DFT results

Compound & Symmetry & Theory & Density of electronic states g(E) within roughly 0.2 eV on either side of the Fermi level [states/eV per atom] & Average Fermi velocity [10⁵ m/s] \\
\hline
CaNi$_{3}$ & R-3m & DFT-LDA & 0.958 & 2.793 \\